We ran DFT-PBEsol on TaW7N8 (Fmm2) (on the lattice of TaNb7N8) and found that its mean distance to the nearest neighbour is 2.208 Å and its mean distance from the W site to its 6 nearest neighbours is 2.215 Å. When AlScYN$_{3}$ (Imm2) (+2.4% uniaxial deformation along [001], cell otherwise fixed) is calculated with DFT-PBEsol, the mean distance to the nearest neighbour is 2.172 Å, the shortest distance from Y to its first shell of neighbours is 2.317 Å and the longest distance from Y to its first shell of neighbours is 2.399 Å. We ran DFT-PBEsol on BeSeO$_{4}$ (I$\bar{4}$) (fixed BeSO$_{4}$ cell) and found that its mean distance to the nearest neighbour is 1.622 Å. We ran DFT-PBE on LiNiO6Br (P312) (on the lattice of LiNiO6I) and found that its mean distance to the nearest neighbour is 1.902 Å. We ran DFT-r2SCAN on LiGaMo2O8 (P-1) (-3.6% biaxial strain in the (010) plane, other dimensions held) and found that its mean distance to the nearest neighbour is 1.788 Å, its shortest distance from Li to its first shell of neighbours is 1.905 Å and its longest distance from Li to its first shell of neighbours is 2.136 Å. When 2H-SnS2 (P-3m1) (+2.4% biaxial strain in the (0001) plane, other dimensions held) is calculated with PBE+D3(BJ), the mean distance to the nearest neighbour is 2.609 Å, the shortest distance from S to its first shell of neighbours is 2.609 Å and the longest distance from S to its first shell of neighbours is 2.609 Å. When MnP-type PtGe (Pnma) ([001]–[100] shear strain: +1.2%) is calculated with DFT-PBE, the mean distance to the nearest neighbour is 2.510 Å, the shortest distance from Pt to its first shell of neighbours is 2.499 Å and the longest distance from Pt to its first shell of neighbours is 3.033 Å. We ran DFT-r2SCAN on PdCoGe (P4/nmm) (fixed IrPdGe cell) and found that its mean distance to the nearest neighbour is 2.479 Å and its mean distance from the Co site to its 12 nearest neighbours is 2.720 Å. When Al$_{6}$CuPt$_{2}$Ti$_{3}$ (Imm2) (+3% (010) biaxial strain, out-of-plane dimension fixed) is calculated with DFT (LDA), the mean distance to the nearest neighbour is 2.698 Å, the shortest distance from Pt to its first shell of neighbours is 2.615 Å and the longest distance from Pt to its first shell of neighbours is 2.931 Å. We ran DFT-r2SCAN on Ta$_{3}$LuO$_{9}$ (P2$_{1}$/m) (-2.25% (100) biaxial strain, out-of-plane dimension fixed) and found that its mean distance to the nearest neighbour is 1.945 Å, its shortest distance from Lu to its first shell of neighbours is 2.250 Å and its longest distance from Lu to its first shell of neighbours is 2.472 Å. We ran DFT-PBE on PtSi (Pnma) (fixed NiSi cell) and found that its mean distance to the nearest neighbour is 2.327 Å and its mean distance from the Pt site to its 10 nearest neighbours is 2.496 Å. We ran rev-vdW-DF2 on Ge$_{2}$BiGaTe$_{5}$ (R3m) (fixed Ge$_{2}$BiSbTe$_{5}$ cell) and found that its mean distance to the nearest neighbour is 2.936 Å and its mean distance from the Ga site to its 6 nearest neighbours is 2.982 Å. When RuCaBaO$_{4}$ (I4mm) (-3% (001) biaxial strain, out-of-plane dimension fixed) is calculated with DFT-PBEsol, the mean distance to the nearest neighbour is 2.087 Å, the shortest distance from Ru to its first shell of neighbours is 1.874 Å and the longest distance from Ru to its first shell of neighbours is 2.161 Å. We ran DFT-PBEsol on MoN (P$\bar{6}$m2) (fixed TaN cell) and found that its mean distance to the nearest neighbour is 2.218 Å and its mean distance from the Mo site to its 6 nearest neighbours is 2.218 Å. We ran DFT-PBE on Mg$_{6}$SeTe$_{5}$ (P3m1) ([1$\bar{1}$00]–[0001] shear strain: +3.6%) and found that its mean distance to the nearest neighbour is 2.751 Å, its shortest distance from Mg to its first shell of neighbours is 2.588 Å and its longest distance from Mg to its first shell of neighbours is 2.824 Å. When Zr$_{2}$Ag (I4/mmm) (fixed CuZr$_{2}$ cell) is calculated with DFT (LDA), the mean distance to the nearest neighbour is 2.844 Å and the mean distance from the Ag site to its 8 nearest neighbours is 2.844 Å. When Ti$_{2}$NaO$_{3}$ (P$\bar{3}$m1) (-3.6% uniaxial deformation along [11$\bar{2}$0], cell otherwise fixed) is calculated with DFT-PBE, the mean distance to the nearest neighbour is 2.115 Å, the shortest distance from Ti to its first shell of neighbours is 2.070 Å and the longest distance from Ti to its first shell of neighbours is 2.103 Å. When Nb3VC2N2 (Cm) (+2% uniaxial strain along [001], other dimensions held) is calculated with DFT-PBEsol, the mean distance to the nearest neighbour is 2.163 Å, the shortest distance from C to its first shell of neighbours is 2.166 Å and the longest distance from C to its first shell of neighbours is 2.365 Å. We ran DFT-PBEsol on NiPdCo$_{2}$Ge$_{4}$ (Pm) (fixed Pt$_{2}$PdNiGe$_{4}$ cell) and found that its mean distance to the nearest neighbour is 2.412 Å and its mean distance from the Co site to its 10 nearest neighbours is 2.650 Å. We ran DFT-r2SCAN on a free-standing 2D crystal of TiS$_{2}$ and found that its mean distance to the nearest neighbour is 2.425 Å, its height between the outermost atoms is 2.809 Å, its lattice constant a is 3.425 Å and its mean distance from the Ti site to its 6 nearest neighbours is 2.425 Å. When SnZrS$_{4}$ (P3m1) (fixed TiSnS$_{4}$ cell) is calculated with PBE+D3(BJ), the mean distance to the nearest neighbour is 2.536 Å and the mean distance from the Zr site to its 6 nearest neighbours is 2.532 Å. When KPtS6I (P312) (+1.5% biaxial strain in the (10-10) plane, other dimensions held) is calculated with DFT-PBEsol, the mean distance to the nearest neighbour is 2.466 Å, the shortest distance from Pt to its first shell of neighbours is 2.349 Å and the longest distance from Pt to its first shell of neighbours is 2.353 Å. We ran DFT-PBEsol on Zn$_{4}$PbSe$_{5}$ (I4/mmm) (fixed PbSn$_{4}$Se$_{5}$ cell) and found that its mean distance to the nearest neighbour is 2.579 Å and its mean distance from the Zn site to its 6 nearest neighbours is 2.934 Å. When ZnHgS$_{2}$ (Cm) (+1.5% (010) biaxial strain, out-of-plane dimension fixed) is calculated with DFT-r2SCAN, the mean distance to the nearest neighbour is 2.435 Å, the shortest distance from S to its first shell of neighbours is 2.367 Å and the longest distance from S to its first shell of neighbours is 2.584 Å.